Computed values

thermal ALD of Mo on Mo(111) from MoOCl4, then HCOOH, doses: 10 Pa for 2 s then 100 Pa for 10 s, with 5 s purges / a mean-field microkinetic model on optB88-vdW//rev-vdW-DF2 (worse than guessing on published processes) (remark: this model missed its lab check; a real surface may go on oxidising; saturation is unsure, as dense layers rebuild the surface; etching; that may be false, as this functional puts deposition too far uphill) / net growth per cycle (GPC) of Mo at 300 °C -3.9 atoms/nm² / net growth per cycle (GPC) of Mo at 400 °C -33 atoms/nm²